Calculated properties

* amorphous oxide of Ga and Zn in the atomic ratio 5:1, O atom (bonded to 2 Ga and 1 Zn; 3.53 Å from the defect) at an O vacancy holding one H (charge -1; as H on metal; the missing O was bonded to 2 Ga and 1 Zn; nearest metals Ga at 1.6 Å, Ga at 1.6 Å, Zn at 2.3 Å, Ga at 2.9 Å and Ga at 3.1 Å): r2SCAN (remark: such values missed their lab check; a learned potential made the glass; metals trap two of the electrons; the sign means little, as η is near 1) C_Q(¹⁷O) 4.84 MHz, EFG asymmetry parameter η 0.94
* non-crystalline In–Ga–Zn oxide with [In]:[Ga]:[Zn] = 2:1:3, O atom (bonded to 2 In and 1 Zn; 3.44 Å from the defect) at an O vacancy (charge +2; the missing O was bonded to 1 Ga and 3 Zn; nearest metals Zn at 2.2 Å, Ga at 2.2 Å, Zn at 2.2 Å, Zn at 2.6 Å and Ga at 3.2 Å): LAK on r2SCAN geometries (remark: such values missed their lab check; a learned potential made the glass; includes a lasting rearrangement of the glass) C_Q(¹⁷O) 4.68 MHz
* non-crystalline In–Ga–Zn oxide with [In]:[Ga]:[Zn] = 5:1:6, O atom (bonded to 2 In and 1 Zn; to 1 In, 1 Ga and 1 Zn without the defect; 2.05 Å from the defect) at an O vacancy with one H 3.2 Å away (charge -1; as H on metal; the missing O was bonded to 1 In, 1 Ga and 1 Zn; the metals nearest to the vacant site are In at 1.7 Å, In at 2.0 Å, In at 2.3 Å, Zn at 2.3 Å and Zn at 3.7 Å): HSE06 on r2SCAN geometries (remark: such values missed their lab check; a learned potential made the glass; the structure isn't a minimum in HSE06; metals trap two of the electrons, and in HSE06 such forms are almost never as stable as charge +1) C_Q(¹⁷O) 3.96 MHz
* amorphous oxide of In and Zn in the atomic ratio 1:2, O atom (bonded to 1 In and 3 Zn at 1.90 to 2.22 Å), melt-quench model no. 5, without defects: LAK on r2SCAN geometries (remark: such values missed their lab check; a learned potential made the glass) C_Q(¹⁷O) 1.59 MHz
* amorphous oxide of In and Zn in the atomic ratio 5:1, O atom (bonded to 3 In; to 4 In without the defect; 3.26 Å from the defect) at an O vacancy with one H 3.7 Å away (charge -1; as H on metal; the missing O was bonded to 3 In; the metals nearest to the vacant site are In at 1.9 Å, In at 2.0 Å, In at 2.4 Å, In at 2.7 Å and Zn at 4.0 Å): HSE06 on r2SCAN geometries (remark: such values missed their lab check; a learned potential made the glass; the structure isn't a minimum in HSE06; it may ionize in a larger cell; metals trap two of the electrons, and in HSE06 such forms are almost never as stable as charge +1; the sign means little, as η is near 1) C_Q(¹⁷O) -4.90 MHz
* amorphous oxide of In and Ga in the atomic ratio 1:2, O atom (bonded to 1 In and 2 Ga; 3.94 Å from the defect) at an O vacancy (charge +2; the missing O was bonded to 2 In and 2 Ga; nearest metals Ga at 2.3 Å, In at 2.4 Å, Ga at 2.4 Å, In at 2.4 Å and Ga at 3.3 Å): r2SCAN (remark: such values missed their lab check; a learned potential made the glass) C_Q(¹⁷O) 6.21 MHz, EFG asymmetry parameter η 0.58
* amorphous In-Ga-Zn oxide (In:Ga:Zn = 3:1:1), O atom (bonded to 2 In and 1 Ga; 1.84 Å from the defect) at interstitial H (charge +1; as a hydroxyl; nearest metals Zn at 2.3 Å, In at 2.6 Å, In at 2.6 Å, In at 2.6 Å and In at 3.0 Å): LAK on r2SCAN geometries (remark: such values missed their lab check; a learned potential made the glass; the structure isn't a minimum in HSE06; includes a lasting rearrangement of the glass) C_Q(¹⁷O) 3.35 MHz
* amorphous form of In₂O₃, O atom (bonded to 4 In; 3.26 Å from the defect) at an O vacancy (charge +2; the missing O was bonded to 3 In; nearest metals In at 2.1 Å, In at 2.2 Å, In at 2.5 Å, In at 3.4 Å and In at 3.8 Å): LAK on r2SCAN geometries (remark: such values missed their lab check; a learned potential made the glass) C_Q(¹⁷O) -2.28 MHz
* amorphous Ga-Zn oxide (Ga:Zn = 2:1), O atom (bonded to 2 Ga and 1 Zn; 3.18 Å from the defect) at interstitial H (charge -1; as H on metal; nearest metals Zn at 1.7 Å, Ga at 1.7 Å, Ga at 3.2 Å, Ga at 3.3 Å and Ga at 3.4 Å): r2SCAN (remark: such values missed their lab check; a learned potential made the glass; usually not the lowest form at this charge; includes a lasting rearrangement of the glass; the sign means little, as η is near 1) C_Q(¹⁷O) 5.65 MHz, EFG asymmetry parameter η 0.95
* amorphous In-Ga-Zn oxide (In:Ga:Zn = 2:1:2), O atom (bonded to 2 In and 1 Zn at 1.92 to 2.14 Å), defect-free, quenched sample 6: LAK on r2SCAN geometries (remark: such values missed their lab check; a learned potential made the glass) C_Q(¹⁷O) 4.19 MHz
* non-crystalline In–Ga–Zn oxide with [In]:[Ga]:[Zn] = 2:3:1, O atom (bonded to 2 In and 1 Ga at 1.84 to 2.13 Å), melt-quench model no. 8, without defects: r2SCAN with semicore states (remark: such values missed their lab check; a learned potential made the glass) C_Q(¹⁷O) 6.13 MHz
* amorphous form of Ga₂O₃, O atom (bonded to 2 Ga; to 3 Ga without the defect; 3.97 Å from the defect) at interstitial H (charge -1; as a hydroxyl; nearest metals Ga at 2.4 Å, Ga at 2.6 Å, Ga at 2.6 Å, Ga at 2.7 Å and Ga at 2.8 Å): HSE06 on r2SCAN geometries (remark: such values missed their lab check; a learned potential made the glass; metals trap two of the electrons; includes a lasting rearrangement of the glass) C_Q(¹⁷O) -4.77 MHz
* non-crystalline In–Ga–Zn oxide with [In]:[Ga]:[Zn] = 3:2:1, O atom (bonded to 2 In, 1 Ga and 1 Zn; to 2 In and 1 Ga without the defect; 3.84 Å from the defect) at an O vacancy (charge 0; the missing O was bonded to 1 In, 1 Ga and 2 Zn; nearest metals Ga at 1.7 Å, Zn at 2.0 Å, In at 2.4 Å, Zn at 2.5 Å and Ga at 3.2 Å): LAK on r2SCAN geometries (remark: such values missed their lab check; a learned potential made the glass) C_Q(¹⁷O) -1.85 MHz
* amorphous oxide of In and Ga in the atomic ratio 1:5, O atom (bonded to 3 Ga; 3.99 Å from the defect) at interstitial H (charge +1; as a hydroxyl; nearest metals Ga at 2.5 Å, Ga at 2.6 Å, In at 2.8 Å, Ga at 2.8 Å and In at 2.9 Å): r2SCAN (remark: such values missed their lab check; a learned potential made the glass) C_Q(¹⁷O) 6.64 MHz, EFG asymmetry parameter η 0.24
* amorphous oxide of In and Zn in the atomic ratio 1:1, O atom (bonded to 3 In and 1 Zn; 3.20 Å from the defect) at interstitial H (charge -1; as a hydroxyl; nearest metals In at 2.6 Å, In at 2.7 Å, In at 3.2 Å, In at 3.2 Å and In at 3.4 Å): LAK on r2SCAN geometries (remark: such values missed their lab check; a learned potential made the glass; it may ionize in a larger cell; metals trap two of the electrons, and in HSE06 such forms are almost never as stable as charge +1) C_Q(¹⁷O) 1.40 MHz
* amorphous form of InGaZnO₄, O atom (bonded to 2 In and 2 Ga; to 2 In and 1 Ga without the defect; 2.93 Å from the defect) at an O vacancy with one H 2.6 Å away (charge -1; as H on metal; the missing O was bonded to 1 In, 1 Ga and 1 Zn; the metals nearest to the vacant site are In at 1.5 Å, Ga at 1.6 Å, Ga at 2.6 Å, Ga at 3.5 Å and Ga at 3.6 Å): LAK on r2SCAN geometries (remark: such values missed their lab check; a learned potential made the glass; the structure isn't a minimum in HSE06; metals trap two of the electrons, and in HSE06 such forms are almost never as stable as charge +1) C_Q(¹⁷O) 3.00 MHz
* amorphous oxide of Ga and Zn in the atomic ratio 1:5, O atom (bonded to 1 Ga and 2 Zn; 3.23 Å from the defect) at interstitial H (charge -1; as a hydroxyl; nearest metals Zn at 2.5 Å, Zn at 2.6 Å, Zn at 2.7 Å, Zn at 2.8 Å and Zn at 2.9 Å): LAK on r2SCAN geometries (remark: such values missed their lab check; a learned potential made the glass; metals trap two of the electrons, and in HSE06 such forms are almost never as stable as charge +1; includes a lasting rearrangement of the glass) C_Q(¹⁷O) 3.33 MHz
* amorphous In-Zn oxide (In:Zn = 1:5), O atom (bonded to 1 In and 3 Zn; 3.64 Å from the defect) at interstitial H (charge +1; as a hydroxyl; nearest metals Zn at 2.2 Å, Zn at 2.4 Å, Zn at 2.5 Å, Zn at 2.6 Å and Zn at 3.0 Å): LAK on r2SCAN geometries (remark: such values missed their lab check; a learned potential made the glass; includes a lasting rearrangement of the glass) C_Q(¹⁷O) 2.86 MHz
* amorphous In-Ga-Zn oxide (In:Ga:Zn = 4:1:1), O atom (bonded to 2 In and 1 Zn; 3.10 Å from the defect) at an O vacancy (charge 0; the missing O was bonded to 3 In and 1 Zn; nearest metals In at 1.9 Å, In at 2.2 Å, Zn at 2.5 Å, In at 2.6 Å and Ga at 3.2 Å): LAK on r2SCAN geometries (remark: such values missed their lab check; a learned potential made the glass) C_Q(¹⁷O) 4.91 MHz
* non-crystalline In–Ga–Zn oxide with [In]:[Ga]:[Zn] = 1:1:4, O atom (bonded to 1 In and 3 Zn; 2.97 Å from the defect) at interstitial H (charge -1; as a hydroxyl; nearest metals Zn at 2.5 Å, Zn at 2.7 Å, Zn at 2.8 Å, Zn at 2.8 Å and Ga at 3.0 Å): HSE06 on r2SCAN geometries (remark: such values missed their lab check; a learned potential made the glass; metals trap two of the electrons, and in HSE06 such forms are almost never as stable as charge +1) C_Q(¹⁷O) 3.23 MHz
* amorphous oxide of Ga and Zn in the atomic ratio 1:1, O atom (bonded to 2 Ga and 2 Zn at 1.90 to 2.14 Å), melt-quench model no. 7, without defects: LAK on r2SCAN geometries (remark: such values missed their lab check; a learned potential made the glass) C_Q(¹⁷O) 2.49 MHz
* amorphous In-Zn oxide (In:Zn = 2:1), O atom (bonded to 1 In and 3 Zn; 3.18 Å from the defect) at interstitial H (charge -1; as a hydroxyl; nearest metals Zn at 2.3 Å, In at 2.5 Å, In at 2.7 Å, In at 2.8 Å and In at 2.9 Å): LAK on r2SCAN geometries (remark: such values missed their lab check; a learned potential made the glass; it may ionize in a larger cell; metals trap two of the electrons, and in HSE06 such forms are almost never as stable as charge +1) C_Q(¹⁷O) -2.29 MHz
* non-crystalline In–Ga–Zn oxide with [In]:[Ga]:[Zn] = 1:3:2, O atom (bonded to 1 In and 2 Ga; 3.30 Å from the defect) at an O vacancy (charge 0; the missing O was bonded to 2 In and 1 Ga; nearest metals In at 1.3 Å, In at 1.8 Å, Ga at 2.9 Å, Zn at 3.3 Å and Zn at 3.5 Å): HSE06 on r2SCAN geometries (remark: such values missed their lab check; a learned potential made the glass) C_Q(¹⁷O) 5.87 MHz
* amorphous oxide of In and Ga in the atomic ratio 3:1, O atom (bonded to 3 In at 2.04 to 2.14 Å), melt-quench model no. 6, without defects: r2SCAN with semicore states (remark: such values missed their lab check; a learned potential made the glass) C_Q(¹⁷O) 4.97 MHz
* amorphous oxide of Ga and Zn in the atomic ratio 1:2, O atom (bonded to 1 Ga and 2 Zn; 3.68 Å from the defect) at an O vacancy (charge 0; the missing O was bonded to 1 Ga and 2 Zn; nearest metals Ga at 1.5 Å, Zn at 1.5 Å, Zn at 2.1 Å, Ga at 3.2 Å and Zn at 3.4 Å): r2SCAN (remark: such values missed their lab check; a learned potential made the glass; the sign means little, as η is near 1) C_Q(¹⁷O) -4.25 MHz, EFG asymmetry parameter η 0.97
* non-crystalline In–Ga–Zn oxide with [In]:[Ga]:[Zn] = 1:2:1, O atom (bonded to 1 In and 2 Ga; 3.61 Å from the defect) at interstitial H (charge +1; as a hydroxyl; nearest metals Ga at 2.4 Å, Ga at 2.8 Å, Ga at 2.8 Å, Zn at 2.8 Å and Ga at 2.9 Å): r2SCAN (remark: such values missed their lab check; a learned potential made the glass; includes a lasting rearrangement of the glass) C_Q(¹⁷O) 5.81 MHz, EFG asymmetry parameter η 0.52
* non-crystalline In–Ga–Zn oxide with [In]:[Ga]:[Zn] = 1:4:1, O atom (bonded to 3 Ga; 3.59 Å from the defect) at interstitial H (charge +1; as a hydroxyl; nearest metals Ga at 2.4 Å, Zn at 2.5 Å, Ga at 3.1 Å, Ga at 3.2 Å and Ga at 3.3 Å): LAK on r2SCAN geometries (remark: such values missed their lab check; a learned potential made the glass; includes a lasting rearrangement of the glass) C_Q(¹⁷O) 4.75 MHz
* amorphous In-Ga-Zn oxide (In:Ga:Zn = 1:3:6), O atom (bonded to 1 Ga and 3 Zn; 3.96 Å from the defect) at interstitial H (charge -1; as H on metal; nearest metals Zn at 1.6 Å, Zn at 1.8 Å, Zn at 2.6 Å, Ga at 2.9 Å and Ga at 3.4 Å): LAK on r2SCAN geometries (remark: such values missed their lab check; a learned potential made the glass; usually not the lowest form at this charge; includes a lasting rearrangement of the glass) C_Q(¹⁷O) -2.66 MHz
* non-crystalline In–Ga–Zn oxide with [In]:[Ga]:[Zn] = 3:1:2, O atom (bonded to 2 In and 1 Ga; 2.51 Å from the defect) at an O vacancy holding two H (charge 0; as two H on metals; the missing O was bonded to 4 In; nearest metals In at 2.1 Å, In at 2.2 Å, In at 2.5 Å, In at 2.5 Å and Ga at 3.6 Å): HSE06 on r2SCAN geometries (remark: such values missed their lab check; a learned potential made the glass) C_Q(¹⁷O) 5.33 MHz
* amorphous In-Ga-Zn oxide (In:Ga:Zn = 1:1:2), O atom (bonded to 1 In, 1 Ga and 2 Zn; 3.56 Å from the defect) at interstitial H (charge -1; as a hydroxyl; nearest metals Zn at 2.4 Å, In at 2.6 Å, In at 2.7 Å, Ga at 2.9 Å and Zn at 2.9 Å): LAK on r2SCAN geometries (remark: such values missed their lab check; a learned potential made the glass; it may ionize in a larger cell; metals trap two of the electrons, and in HSE06 such forms are almost never as stable as charge +1; includes a lasting rearrangement of the glass) C_Q(¹⁷O) -1.56 MHz
* amorphous oxide of In and Zn in the atomic ratio 1:3, O atom (bonded to 1 In and 3 Zn at 1.93 to 2.26 Å), melt-quench model no. 5, without defects: LAK on r2SCAN geometries (remark: such values missed their lab check; a learned potential made the glass) C_Q(¹⁷O) -1.96 MHz
* amorphous oxide of In and Ga in the atomic ratio 1:1, O atom (bonded to 1 In and 2 Ga at 1.84 to 2.15 Å), melt-quench model no. 5, without defects: LAK on r2SCAN geometries (remark: such values missed their lab check; a learned potential made the glass) C_Q(¹⁷O) 4.85 MHz